[DFT (r2SCAN)] Nb₃O₇F [Pnma]: mean electron effective mass = 0.85 electron masses
[r²SCAN+rVV10 shifted to the HSE06 gap] BOF [Cm]: refractive index at long wavelengths = 1.46, electronic permittivity = 2.13, refractive index at 589 nm = 1.47, birefringence at long wavelengths = 0.155, birefringence at 589 nm = 0.161, Abbe number = 89
[r²SCAN+rVV10] Ce₂AgBr₈ [C2/m]: states at the Fermi level per eV per atom of its element (Ag 4d) = 0.63, states at the Fermi level per eV per atom of its element (Ce 5d) = 0.035, states at the Fermi level per eV per atom of its element (Ce 4f) = 3.72, states at the Fermi level per eV per atom of its element (Br 4p) = 0.22
[r²SCAN+rVV10] La2BiSbTe2 [P-4m2]: formation energy = -1.47 eV per atom
[r²SCAN+SOC] ScGa₂AlO₆ [C2/c]: valence spin splitting = 0.00 meV, valence spin splitting coefficient α = 0.00 eV Å, conduction spin splitting = 0.00 meV, conduction spin splitting coefficient α = 0.00 eV Å
[DFT (r2SCAN)] Zr4C3 [C2/m]: bulk modulus = 181 GPa
[r²SCAN+rVV10] ordered SrAg₂Sb₁.₅As₀.₅ [P4̄m2], 121Sb nuclear gamma resonance (NGR) spectrum: mean isomer shift against InSb = 0.37 mm/s
[r²SCAN+rVV10] C₁₀H₁₃ClN₆O₃ [P1̄]: field gradient Vzz (Cl) = -2.04 ×10²¹ V/m², field gradient's asymmetry (Cl) = 0.87, quadrupole coupling size (Cl) = 4.03 MHz, highest NQR line (Cl) = 2.25 MHz
[DFT (r2SCAN)] Zr2MoB6 [P6/mmm]: states at the Fermi level = 0.29 per eV per atom
[hybrid DFT (HSE06)] HgBrF₅ [C2/c]: calculated least direct gap = 3.92 eV, calculated band gap with spin-orbit coupling = 3.59 eV, calculated least direct gap with spin-orbit coupling = 3.89 eV
[DFT (r2SCAN)] Sr₆Nb₂O₁₁ [P1]: elastic constant (C24) = 4.2 GPa, elastic constant (C25) = 2.0 GPa, elastic constant (C26) = 6.7 GPa, elastic constant (C34) = -3.6 GPa, elastic constant (C35) = -3.4 GPa, elastic constant (C36) = 0.9 GPa
[DFT (r2SCAN)] VPtSi [Pnma]: gap slope with pressure = -4.1 meV/GPa, calculated gap slope with log volume = 0.74 eV, calculated least direct gap slope with log volume = -1.24 eV, log moment slope with log volume = 1.31, hydrostatic bulk modulus = 181 GPa